Calculated properties

Q: What does transition-state theory on RPBE with r²SCAN+rVV10's prefactor give for an individual Hf atom on the (100) surface of W (remark: the same calculation in r2SCAN+rVV10 missed its lab check on barriers)?
A: The per-path rate constant for hopping in the direction with the second-lowest barrier at 25 °C is 2.6e-17 s⁻¹, the per-path rate constant for hopping in the direction with the second-lowest barrier at 100 °C is 1.8e-11 s⁻¹, the per-path rate constant for hopping in the direction with the second-lowest barrier at 250 °C is 8.5e-05 s⁻¹ and the per-path rate constant for hopping in the direction with the second-lowest barrier at 400 °C is 0.42 s⁻¹.

Task: estimate the RPBE//r²SCAN+rVV10 result for the etch step (*Si)2(*SiH)Si(OH) + HF(g) + H2O(g) → (*Si)2SiF(OH) + *SiH2 + H2O(g) (HF breaking the Si-Si dimer bond, with H2O as the proton's relay) on Si(100)-(2×1), with one OH and one H on each dimer, and every OH on the same side of the row (1.18 nm² cell) (remark: not checked against measurements; the surface is metastable, as it has a lower form).
Answer: total adsorption energy of both molecules before reaction, negative if bound -0.72 eV

Q: What does harmonic transition-state theory on rev-vdW-DF2 give for the reaction Si2Cl6* → SiCl2SiCl3* + Cl* on Ni/Si-terminated NiSi(111) precovered with 1.7 CH2CHCH2 per nm² (1.16 nm² cell) (remark: this method missed its lab check on clean surfaces' barriers; may be too fast, as any rise to the separated fragments isn't counted)?
A: The log10 kf(200 °C) in s⁻¹ is 5.7, the log10 kf(300 °C) in s⁻¹ is 6.9, the log10 kf(400 °C) in s⁻¹ is 7.8 and the log10 γ (reaction probability per gas-phase collision with the surface, no blocking by the layer, 300 °C) is -5.1.

Q: What does HSE06 on r²SCAN geometries give for a Ga atom (bonded to 5 O at 1.81 to 2.11 Å) in In-Ga-O in the amorphous phase (In:Ga at. ratio 1:1) (sample 7, generated by quenching, no defect introduced) (remark: such values missed their lab check; a learned potential made the glass)?
A: The nuclear quadrupole coupling constant C_Q of ⁷¹Ga is -33.0 MHz.

Q: What does PBEsol ΔSCF on HSE06 geometries give for an O atom (bonded to 1 C at 1.45 Å and 1 Si at 1.68 Å with an angle of 118°; 2.3 Å from the defect's centre; 0.5 Å into the amorphous SiO2 from the interface) at an O vacancy (charge 0; 0.6 Å into the amorphous SiO2 from the interface) in a stack of SiO2/4H-SiC(11-20) interface (remark: atoms' shifts narrowly missed their lab check; one small model of the interface)?
A: The XPS binding-energy shift of O 1s from the same atom's defect-free value is -0.13 eV, the O 1s initial-state shift referenced to the same atom without the defect is 0.02 eV and the final-state component of the O 1s CLS vs. the same atom in the defect-free cell is -0.15 eV.

Task: estimate the r²SCAN+rVV10 + transition-state theory with a kT/h prefactor result for an O vacancy near the interface of GeO2 on Ge(001) (0.6 Å into the amorphous GeO2 from interface 1, total charge 0, reaction: among the atoms of Ge-Ge + NH3, a step that breaks N-H and forms Ge-H) (remark: one path at one site in one model; a more direct path may be much lower; an end point may not be fully relaxed; the path dips below its start; not checked against measurements).
Answer: log₁₀ of the forward reaction rate (s⁻¹) including zero-point energy at 125 °C 10.3 and log₁₀ of the forward reaction rate (s⁻¹) including zero-point energy at 400 °C 11.6

Q: What does harmonic transition-state theory on RPBE//rev-vdW-DF2 give for the reaction CCHCHCC* → CHCHC* + C2* on Al/Cu-terminated η2-CuAl(001) (axes b < c < a)?
A: The log10 kf(200 °C) in s⁻¹ is -8.8, the log10 kf(300 °C) in s⁻¹ is -5.1, the log10 kf(400 °C) in s⁻¹ is -2.5 and the 300 °C reverse rate constant per site at unit coverages, log10(k/s⁻¹) is 6.7.

Q: What does HSE06 hybrid DFT give for a Ni atom occupying a La lattice site (Ni_La) in hexagonal lanthana [P-3m1] (charge -1, spin 1, about C3v symmetry, nucleus: La with 7 O at 2.37 to 2.86 Å, 3.94 Å from the atom with the most spin, mean of 6 alike) (remark: hardly checked against measurements for such a metal; the isotropic part lacks core polarization)?
A: The ¹³⁹La Fermi contact hyperfine coupling is 2.41 MHz and the ¹³⁹La dipolar hyperfine term A_dip (A∥ = A_iso + 2A_dip) is 0.41 MHz.

Task: estimate the DD-r²SCAN result for the O-Zr pair (O_i–Zr_Y) in C-type yttria (ground-state configuration in each charge state) (remark: not checked against measurements).
Answer: relaxation volume (charge state -2, electron reservoir at the VBM) 4.3 Å^3 and relaxation volume for q = -2, EF at the CBM -5.0 Å^3

Q: What does r²SCAN+rVV10 give for an unsupported 6-cation-layer slab model of the (100) surface of cubic fluorite CeO2 (Fm-3m) (with 1 adsorbed HF per face in a 29 Å² surface unit cell) (remark: not checked against measurements)?
A: The surface stress component parallel to the 5.43 Å lattice vector (positive = tensile) is -0.11 N/m, the surface stress perpendicular to the 5.43 Å cell edge (tensile positive) is -0.12 N/m and the magnitude of the surface shear stress along the 5.43 Å cell edge is 0.00 N/m.

Task: estimate the DD-PBE0 on HSE06 geometries result for the vacancy-Zr pair (V_N–Zr_Al) in wurtzite aluminum nitride [P63mc] (spin-1/2 center with charge -1, near-Cs symmetry).
Answer: total spin-up minus spin-down population of the Al atoms 0.42 electrons, total spin-up minus spin-down population of the N atoms 0.23 electrons and total spin-up minus spin-down population of the Zr atoms 0.35 electrons

Q: What does HSE06 hybrid DFT give for O on P's site next to Si on Ga's site in zinc-blende GaP [F-43m] (charge +1, spin 1/2, about Cs symmetry, nucleus: O with 1 Si at 1.64 Å and 1 Ga at 2.00 Å, part of the defect, 2.96 Å from the atom with the most spin) (remark: this charge is never the stable one)?
A: The site-projected net spin of p character (PAW sphere) is 0.019 electrons.